Computed values

Crystal	Space group	System	Functional	Result
LaPtAuAl5	Imm2	Sr substituting for La, 1 in 4	PBEsol	DOS within ~0.4 eV of E$_F$ 0.307 states/eV per atom
FeSi	Pm-3m	Ge substituting for Fe, 1 in 16	r²SCAN	DOS within ~0.4 eV of E$_F$ 0.550 states/eV per atom
calcium platinum palladium silicide (Ca$_2$PtPd$_3$Si$_4$)	P$\bar{4}$m2	neutral Pt-on-Pd antisite (5-fold site), supercell of 40 atoms	SCAN+rVV10	DOS within ~0.4 eV of E$_F$ 0.428 states/eV per atom
α-aluminum	-	-	HSE06	DOS within ~0.4 eV of E$_F$ 0.342 states/eV per atom
TiPtS3Te	P3m1	As substituting for S (site 3 of 3), 16.7% As	LDA	DOS within ~0.4 eV of E$_F$ 0.501 states/eV per atom
orthorhombic tungsten ditelluride	-	-	LDA	DOS within ~0.4 eV of E$_F$ 0.277 states/eV per atom
Hf$_4$Zr$_3$C$_2$N$_5$	I4mm	P atom occupying a N lattice site (site 5 of 5), with 10% phosphorus	r²SCAN	DOS within ~0.4 eV of E$_F$ 0.269 states/eV per atom
C15 NbCo$_2$	Fd$\bar{3}$m	Bi atom occupying a Co lattice site, sublattice concentration 1/16	PBEsol	DOS within ~0.4 eV of E$_F$ 1.435 states/eV per atom
MnCo6P4	P-6m2	-	HSE12s	DOS within ~0.4 eV of E$_F$ 0.339 states/eV per atom; degree of spin polarisation around E$_F$ 7.80 %; largest local magnetic moment (spin contribution) 4.345 Bohr magnetons
Sr-Mg-Al compound Sr$_4$Mg$_3$Al	P4/mmm	neutral Mg-on-Sr antisite (8-fold site), supercell of 32 atoms	BEEF-vdW	DOS within ~0.4 eV of E$_F$ 0.809 states/eV per atom
Mo-Al compound MoAl	Fd$\bar{3}$m	Zn atom occupying an Al lattice site, sublattice concentration 1/16	r²SCAN	DOS within ~0.4 eV of E$_F$ 0.371 states/eV per atom
Ta3NbV2C6	P3m1	-	r2SCAN+rVV10	DOS within ~0.4 eV of E$_F$ 0.386 states/eV per atom
ordered Zr$_{0.625}$Ti$_{0.375}$N	P2/m	neutral Ti-on-Zr antisite (site 3 of 3), supercell of 32 atoms	HSE06	DOS within ~0.4 eV of E$_F$ 0.320 states/eV per atom
Y-Ru-In compound Y$_6$RuIn$_2$	P31m	Sn atom occupying an In lattice site, sublattice concentration 1/6	TM	DOS within ~0.4 eV of E$_F$ 1.078 states/eV per atom
NbMoS$_2$Se$_2$	Imm2	-	r2SCAN+D3(BJ)	DOS within ~0.4 eV of E$_F$ 0.349 states/eV per atom
Zr-Ni-Cu compound ZrNi$_4$Cu	F$\bar{4}$3m	-	MS-PBEl	DOS within ~0.4 eV of E$_F$ 0.635 states/eV per atom